compound  space group  system  method  remark  result  experiment
tetragonal CaAg2P2  I4/mmm, no. 139  neutral vacancy on the silver sublattice (V_Ag), periodic cell with 25 atoms  DFT (PBE)  -  density of states within about 0.4 eV of the Fermi energy 0.276 states/eV per atom  -
rhombohedral BePdF6  R-3, no. 148  (11-20) facet, film thickness 7.2 Å  DFT (PBE)  -  specific surface energy 0.35 J m-2  -
Pb3Si2C3  -  neutral vacancy on the lead sublattice (V_Pb) (next to 3 C) in a sheet, periodic cell with 32 atoms  DFT (PBEsol)  doubtful  work function Φ 3.94 eV  -
tetragonal Li3Ag2  P4/mmm, no. 123  -  PET-OMAD-S (machine-learned potential)  -  volume 15.8 Å³ per atom  -
HfZrC2  Pmmn  neutral Zr vacancy, 32-atom cell  DFT (LDA)  -  density of states within about 0.4 eV of the Fermi energy 0.256 states/eV per atom  -
Ge5SSe2Te2  R3m  (11-20) surface, 8.0 Å film  DFT (PBEsol)  -  E_vac − E_VBM 4.70 eV  -
trigonal Cd3Zn3S5Se  P3m1, no. 156  -  PBE+D3(BJ)  -  calculated largest energy gap near the Fermi level 1.247 eV; calculated E_LUMO − E_HOMO 1.247 eV  -
orthorhombic In2AlP2Sb  Imm2, no. 44  (100) facet, film thickness 6.3 Å  HSE06@PBE  -  calculated minimum direct band gap 1.153 eV  -
HfVN2  P-6m2  neutral V vacancy, 32-atom cell, from the pure elements  DFT (PBEsol)  doubtful  E_f 0.98 eV  -
rutile GeO2  P4_2/mnm, no. 136  neutral interstitial hydrogen atom (H_i), in the oxygen-rich limit, using a cell of 24 atoms  DFT (r2SCAN)  -  E_f 2.38 eV  -
monoclinic Nb2AsP  Pc, no. 7  -  DFT (PBEsol)  -  volume 16.3 Å³ per atom  -
tetragonal Cd2MgSe3  I-4m2, no. 119  (100) facet, film thickness 6.4 Å  DFT (LDA)  -  calculated band gap E_g 1.70 eV  -
stishovite (SiO2)  P4_2/mnm, no. 136  (100) facet, film thickness 8.4 Å  DFT (r2SCAN)  -  conduction band minimum below the vacuum level 3.53 eV  SiO2 (amorphous): electron affinity = 0.9 eV (300 K, approximate)
tetragonal PbTiO3  P4mm  neutral Li interstitial, 30-atom cell  DFT (PBEsol)  -  maximum change in position of a host atom 0.763 Å  -
CuPt-ordered InGaP2  R3m, no. 160  (11-20) facet, film thickness 6.0 Å  PBE+D3(BJ)  -  conduction band minimum below the vacuum level 4.71 eV  -
trigonal WMoN2  P3m1, no. 156  (11-20) facet, film thickness 7.3 Å  DFT (PBEsol)  -  density of states within about 0.2 eV of the Fermi energy 0.469 states/eV per atom  -
MnP-type PtSi  -  (100) facet, film thickness 14.0 Å  DFT (PBEsol)  -  work function Φ 5.07 eV  PtSi (Pnma): work function = 5.4 eV (approximate mid-value of reported values)
alpha-NaFeO2  -  (11-20) facet, film thickness 4.6 Å  DFT (PBE)  not the ground state  specific surface energy 0.66 J m-2  -
rhombohedral K4HgP2  R-3m, no. 166  (11-20) facet, film thickness 5.6 Å  PET-OMat-S (machine-learned potential)  -  specific surface energy 0.21 J m-2  -
triclinic Te3SeO12  P-1, no. 2  -  HSE06@PBE  -  calculated band gap E_g 2.00 eV  -
hexagonal Ni2SbTe2  P6_3/mmc, no. 194  sheet, number of layers: 2  r2SCAN+rVV10  -  work function Φ 4.86 eV  -
rhombohedral In3Ga2P4As  R3m, no. 160  (11-20) facet, film thickness 8.2 Å  PET-OMAD-S (machine-learned potential)  -  specific surface energy 0.63 J m-2  -
trigonal Sn3GeSe8  P-3m1, no. 164  sheet, number of layers: 2  PBE+D3(BJ)  -  E_vac − E_VBM 5.83 eV  -
tetragonal CoNiFe14N4  I4/mmm, no. 139  -  hybrid DFT (HSE06)  -  largest single-site spin moment (m_max) 3.150 Bohr magnetons  -
rhombohedral InAlAsSb  R3m, no. 160  neutral arsenic-on-antimony antisite (As_Sb), 28-atom supercell, referenced to the pure elements  PBE+D3  doubtful: it includes the strain energy of another functional's geometry  E_f -0.29 eV  -
In2SeS  Pmn21  (100) surface, 4.0 Å film  DFT (PBEsol)  -  specific surface energy 0.17 J m-2  -
orthorhombic Ga3PAs2  Imm2, no. 44  selenium-on-phosphorus substitution (Se_P), site fraction 1/5  DFT (LDA)  doubtful  ΔE_sub 0.57 eV  -
trigonal Cs2SnF6  P-3m1, no. 164  (11-20) facet, film thickness 9.4 Å  HSE06@PBE  -  calculated minimum direct band gap 7.553 eV  -
Ta3VO10  Amm2  N substituting for O (site 2 of 6), 5% N  DFT (PBEsol)  -  lattice constant a 7.066 Å; b-axis length 7.057 Å; unit cell dimension c 9.331 Å; average distance from the dopant site to its 2 nearest neighbors 1.952 Å; lattice volume change on a per-atom basis 1.572 %  -
orthorhombic TiNb2MoSi8  C222, no. 21  -  DFT (PBE)  doubtful: it includes the strain energy of another functional's geometry  enthalpy of formation -0.50 eV/atom  -
orthorhombic ScTaH2  Pmmm, no. 47  bismuth-on-scandium substitution (Bi_Sc), biaxial ε_∥ = -0.75% on (001) ≡ {001}_tet, 12.5% Bi  DFT (PBEsol)  -  average distance from the dopant site to its 4 nearest neighbors 2.861 Å; lattice volume change on a per-atom basis 1.201 %  -
monoclinic ZrGeSi4N8  C2/m, no. 12  -  DFT (PBEsol)  -  m_e* 0.34 m_e  -